DFT results

[r2SCAN+D3(BJ)-ATM] monoclinic Y₂In₂Se₃S₃ [Cm]: formation enthalpy = -1.52 eV/atom
[PET-MAD-S 1.6 (machine-learned potential)] MgAgCu [P4/nmm]: Hill shear modulus = 29.32 GPa, Young's modulus (Voigt–Reuss–Hill average) = 77.60 GPa, C11 = 94.01 GPa, C12 = 66.20 GPa, C13 = 66.71 GPa, C33 = 76.82 GPa
[r2SCAN+D3(BJ)-ATM] rhombohedral CdIn₄P₄Se [R3m]: formation enthalpy = -0.43 eV/atom
[PET-OMAD-S (machine-learned potential)] Cd3S2Se [Immm]: volume per atom = 20.6 A^3/atom
[r2SCAN+SOC] AgAlTe2 [I-42d], +0.8% uniaxial strain along [110]: E(ε) − E(0) = 0.285 meV/atom, uniaxial normal stress (compression negative) = 0.372 GPa
[r2SCAN meta-GGA] rhombohedral Hf₂Ta₃Rh [R3̄m]: electron-phonon resistivity at 300 K = 21.1 micro-ohm cm
[r2SCAN meta-GGA] monoclinic Cs₄H₄TeS₃ [Cm], lattice fixed to that of Rb₄H₄TeS₃ (remark: without LO-TO splitting): highest phonon wavenumber at q = 0 (without LO–TO splitting) = 4291 1/cm
[DFT-LDA] rhombohedral Sr₂TeBr₂ [R3̄m], under uniaxial strain of +2.25% in the [0001] direction, other dimensions fixed: calculated band-gap energy = 2.58 eV
[DFT-LDA] trigonal SrSn₂Ge₂ [P3̄m1]: formation enthalpy = -0.31 eV/atom
[DFT (PBEsol)] cubic BaCaAuSb [F4̄3m] (remark: without LO-TO splitting): highest phonon wavenumber at q = 0 (without LO–TO splitting) = 133 1/cm
[SG4] orthorhombic BeZnS₂ [Pmn2₁]: polycrystalline transverse sound velocity = 3.625 km/s, Debye temperature ΘD from the average sound velocity = 472.5 K
[rVV10] monoclinic As₂Te₃, -2% (001) biaxial strain: E(ε) − E(0) = 4.602 meV/atom, half-trace of the in-plane stress tensor (compression negative) = -1.262 GPa
[r2SCAN+D3(BJ)] rhombohedral BiInSb₂S₆ [R3m] (remark: without LO-TO splitting): highest phonon wavenumber at q = 0 (without LO–TO splitting) = 289 1/cm
[HSE06 hybrid DFT] monoclinic KLi₂AcAs₂ [C2/m]: volume per atom = 25.9 A^3/atom
[vdW-DF3-opt2] trigonal Ti₅S₂Se₆Te₂ [P3m1]: electronic density of states near the Fermi level (within about 0.4 eV) = 0.449 states/eV per atom
[PBEsol+D3(BJ)] Sb4S4I3Cl [Cm]: electron effective mass = 0.36 m0